hydroxylated wurtzite ZnO(0001) surface with 5.6 OH per nm² in bridge sites, surface Zn atom (bonded to 4 O; 1.3 Å below the adsorbate-free surface's top heavy atom; one of 2 alike) beside intact adsorbed H2O, coverage 0.92 per nm²
functional: r²SCAN ΔSCF on r²SCAN+rVV10 geometries
remark: the slab has an unscreened polarization field; a bond of the surface opens
final-state contribution to the Zn 2p3/2 core-level shift relative to the substrate peak: 0.21 eV